First-principles data

In2Ga2P3Bi in Cm, (010) facet, 10.2 Å thin film / PBEsol / mean nearest-neighbor separation 2.448 Å / vertical distance between the film's topmost and bottommost nuclei 9.510 Å / separation of the closest pair of atoms 2.324 Å
ordered In0.5Ga0.5P0.5Sb0.5 in R3m, (11-20) facet, 6.4 Å thin film / PBE / mean nearest-neighbor separation 2.537 Å / vertical distance between the film's topmost and bottommost nuclei 5.242 Å / separation of the closest pair of atoms 2.403 Å
SrAgSeF in P4/nmm, (100) surface, 4.2 Å film / PBE / mean nearest-neighbor separation 2.527 Å / vertical distance between the film's topmost and bottommost nuclei 3.154 Å / separation of the closest pair of atoms 2.397 Å
Nb2AsP in Imm2, (010) surface, 8.5 Å film / r2SCAN / mean nearest-neighbor separation 2.521 Å / vertical distance between the film's topmost and bottommost nuclei 6.971 Å / separation of the closest pair of atoms 2.462 Å
SnGeSb2Te5 in Cm, (010) facet, 12.4 Å thin film / PBE / mean nearest-neighbor separation 2.846 Å / vertical distance between the film's topmost and bottommost nuclei 10.04 Å / separation of the closest pair of atoms 2.747 Å
BiSbSTe2 in C2/m, (010) facet, 8.4 Å thin film / PBE / mean nearest-neighbor separation 2.675 Å / vertical distance between the film's topmost and bottommost nuclei 9.246 Å / separation of the closest pair of atoms 2.433 Å
L10 FeNi in P4/mmm, (101) facet, 10.3 Å thin film / PBE / mean nearest-neighbor separation 2.484 Å / vertical distance between the film's topmost and bottommost nuclei 8.165 Å / separation of the closest pair of atoms 2.474 Å
ordered PbSe0.5Te0.5 in R-3m, (11-20) facet, 6.6 Å thin film / LDA / mean nearest-neighbor separation 2.985 Å / vertical distance between the film's topmost and bottommost nuclei 4.465 Å / separation of the closest pair of atoms 2.925 Å